formula  case  method  result
initial TS of acidic hydrolytic cleavage of the Si–N bond in SiF3–N(SiH3)2 (silicon nitride cluster model) by H3O⁺ in aqueous solution  no further explicit waters, etchant at 1 mol/L, associative path; at this point: Si-O forms  B3LYP-D4/C-PCM  Si-N distance (bond to the leaving group) 1.770 Å; magnitude of the imaginary frequency 84 cm-1; Si-O distance (forming bond) 2.799 Å; angle between the forming bond and the bond to the leaving group 68 degrees
third transition state in the aqueous cleavage of the Si-N bond of SiF2-NH in the ring SiF2NH(SiH2NH)3 (a cluster model of silicon nitride) by water (helped by H3PO4)  3 further explicit waters, etchant at 1 mol/L, associative path; at this point: Si-O forms  B3LYP-D4/C-PCM  Si-N distance (bond to the leaving group) 1.867 Å; magnitude of the imaginary frequency 82 cm-1; Si-O distance (forming bond) 2.851 Å; angle between the forming bond and the bond to the leaving group 168 degrees
TS1 for cleavage of the Si–N bond of SiF3–NHSiH3 (silicon nitride cluster model) by aqueous HF  2 further explicit waters, etchant at 1 mol/L, associative path; at this point: Si-F forms and H transfer  B3LYP-D4/C-PCM  Si-N distance (bond to the leaving group) 1.677 Å; magnitude of the imaginary frequency 128 cm-1; Si-F distance (forming bond) 2.372 Å; angle between the forming bond and the bond to the leaving group 80 degrees
intermediate in the aqueous cleavage of the Si-N bond of Si(NHSiH3)(OH)2-NHSiH3 (a cluster model of silicon nitride) by HF with HCl  3 further explicit waters, etchant at 1 mol/L, its parts already together, associative path; at this point: adduct  B3LYP-D4/C-PCM  Si-N distance (bond to the leaving group) 2.020 Å; Si-F distance (new bond) 1.705 Å; angle between the new bond and the bond to the leaving group 177 degrees